hydroxylated α-Al2O3(0001), with 15.3 bridging OH per nm², Hf atom (in C9H24HfN3; bonded to 3 N, and to 3 O of the surface) of the adsorbed product of the step O-H* + Hf(NEtMe)4 → O-Hf(NEtMe)3* + HNEtMe, coverage 0.73 per nm² | PBEsol ΔSCF on r2SCAN+rVV10 geometries (remark: not checked against measurements; the product may have lower forms; less sure for a transition metal in a compound) | Hf 4f7/2 core-level shift with respect to Hf bound to 4 N in gas-phase TEMAH -1.03 eV
hydroxylated monoclinic HfO₂ (-111) facet with 2.3 terminal OH and 2.3 μ-OH groups per nm², Hf atom (in C2H7HfNO; bonded to O and N, and to 3 O of the surface) of the adsorbed product of the step (O)2Hf(NMe2)2* + H2O → (O)2Hf(NMe2)(OH)* + HNMe2 (earlier: Hf(NMe2)4 binds at O-H and loses NMe2 as HNMe2, then the grafted group loses NMe2 as HNMe2 to another O-H), coverage 0.76 per nm² | r2SCAN ΔSCF on r2SCAN+rVV10 geometries (remark: not checked against measurements; the product may have lower forms; less sure for a transition metal in a compound) | Hf 4f7/2 binding energy shift relative to Hf bonded to 4 N in gas-phase Hf(NMe2)4 0.75 eV | initial-state part of the Hf 4f7/2 shift (relative to Hf bonded to 4 N in gaseous Hf(NMe2)4) 1.35 eV | final-state (screening) part of the Hf 4f7/2 shift (relative to Hf bonded to 4 N in gaseous Hf(NMe2)4) -0.60 eV
OH-terminated α-cristobalite SiO₂(101) bearing 4.9 single Si–OH groups per square nanometer, Hf atom (in C6H19GaHfN3O2; bonded to O and 3 N) of the adsorbed product of the step Ga-O-H* + Hf(NMe2)4 → Ga-O-Hf(NMe2)3* + HNMe2 (earlier: GaMe3 binds at O-H and loses Me as CH4, then H2O replaces the grafted group's Me with OH, releasing CH4 (twice)), coverage 0.61 per nm² | HSE06 ΔSCF on r2SCAN+rVV10 geometries (remark: not checked against measurements; the product may have lower forms; less sure for a transition metal in a compound) | Hf 4f7/2 binding energy shift relative to Hf bonded to 4 N in gas-phase Hf(NMe2)4 0.63 eV
bare W(110) surface, Hf atom (bonded to 3 N and 5 C) of intact adsorbed HfCp(NMe2)3, coverage 0.88 per nm² | PBEsol ΔSCF on r2SCAN+rVV10 geometries (remark: not checked against measurements; less sure for a transition metal in a compound) | core-level Hf 4f7/2 binding-energy shift (relative to Hf bonded to 3 N and 5 C in gaseous HfCp(NMe2)3, after adding the adsorbate-free surface's work function) 0.23 eV
Ir(111) slab with a p(2×2) array of O adatoms in threefold fcc positions (¼ monolayer), Hf atom (bonded to 4 Cl, and to O of the surface) of intact adsorbed HfCl4, coverage 0.98 per nm² | RPBE ΔSCF on r2SCAN+rVV10 geometries (remark: not checked against measurements; less sure for a transition metal in a compound) | Hf 4f7/2 binding energy shift relative to Hf bonded to 4 Cl in gas-phase HfCl₄, with the work function of the adsorbate-free surface added -2.43 eV
Si(100)-(2×1), with one OH and one H on each dimer, and every OH on the same side of the row, Hf atom (bonded to 4 O, and to O of the surface) of intact adsorbed Hf(OMe)4, coverage 0.85 per nm² | r2SCAN ΔSCF on r2SCAN+rVV10 geometries (remark: not checked against measurements; less sure for a transition metal in a compound) | core-level Hf 4f7/2 binding-energy shift (relative to Hf bonded to 4 O in gaseous Hf(OMe)4) -0.55 eV | initial-state part of the Hf 4f7/2 shift (relative to Hf bonded to 4 O in gaseous Hf(OMe)4) 0.63 eV | final-state (screening) part of the Hf 4f7/2 shift (relative to Hf bonded to 4 O in gaseous Hf(OMe)4) -1.18 eV
OH-terminated bixbyite Y₂O₃(111) with a bridging OH density of 3.1 nm⁻², Hf atom (in Cl3Hf; bonded to 3 Cl, and to 2 O of the surface) of the adsorbed product of the step O-H* + HfCl4 → O-HfCl3* + HCl, coverage 0.52 per nm² | HSE06 ΔSCF on r2SCAN+rVV10 geometries (remark: not checked against measurements; the product may have lower forms; less sure for a transition metal in a compound) | ΔBE(Hf 4f7/2) vs. gas-phase HfCl₄ (reference Hf bonded to 4 Cl) -3.94 eV
clean Si-Co-Si trilayer-terminated CoSi₂(111), Hf atom (bonded to 4 N, and to 3 Co of the surface) of intact adsorbed Hf(NEtMe)4, coverage 0.91 per nm² | RPBE ΔSCF on r2SCAN+rVV10 geometries (remark: not checked against measurements; less sure for a transition metal in a compound) | core-level Hf 4f7/2 binding-energy shift (relative to Hf bonded to 4 N in gaseous Hf(NEtMe)4, after adding the adsorbate-free surface's work function) 0.86 eV
bare Cu(111), Hf atom (bonded to 2 Cl and 10 C) of intact adsorbed HfCp2Cl2, coverage 1.14 per nm² | r2SCAN ΔSCF on r2SCAN+rVV10 geometries (remark: not checked against measurements; a charge-transfer final state, so the main line may lie higher; less sure for a transition metal in a compound) | core-level Hf 4f7/2 binding-energy shift (relative to Hf bonded to 2 Cl and 10 C in gaseous HfCp2Cl2, after adding the adsorbate-free surface's work function) -1.00 eV | final-state (screening) part of the Hf 4f7/2 shift (relative to Hf bonded to 2 Cl and 10 C in gaseous HfCp2Cl2, after adding the adsorbate-free surface's work function) -1.99 eV
amorphous Si₃N₄ surface with 4.3 NH₂ and 4.3 NH groups per nm², Hf atom (in Br3Hf; bonded to 3 Br, and to 2 N of the surface) of reacted HfBr4 (split into Br3Hf (on N) and Br (on Si)), coverage 0.86 per nm² | PBEsol ΔSCF on r2SCAN+rVV10 geometries (remark: not checked against measurements; one small patch, and a learned potential made the glass; the surface is metastable, as it has a lower form; other products may be lower; less sure, as electrons probably drifted into a level that the hole pulls down; less sure for a transition metal in a compound) | ΔBE(Hf 4f7/2) vs. gas-phase HfBr₄ (reference Hf bonded to 4 Br) -2.89 eV
bare InP(110), Hf atom (in C6H18HfN3; bonded to 3 N, and to P of the surface) of the adsorbed product of the step Hf(NMe2)4 → Hf(NMe2)3* + NMe2*, coverage 0.68 per nm² | PBEsol ΔSCF on r2SCAN+rVV10 geometries (remark: not checked against measurements; the product may have lower forms; less sure for a transition metal in a compound) | Hf 4f7/2 binding energy shift relative to Hf bonded to 4 N in gas-phase Hf(NMe2)4 0.65 eV
O-terminated TiN(111) (1 ML of O on the sites of the next N layer, with H on one third of the O atoms), Hf atom (bonded to 4 O, and to O of the surface) of intact adsorbed Hf(OMe)4, coverage 1.08 per nm² | RPBE ΔSCF on r2SCAN+rVV10 geometries (remark: not checked against measurements; an idealized termination; the hole is probably overscreened in this small cell; less sure for a transition metal in a compound) | core-level Hf 4f7/2 binding-energy shift (relative to Hf bonded to 4 O in gaseous Hf(OMe)4, after adding the adsorbate-free surface's work function) -1.12 eV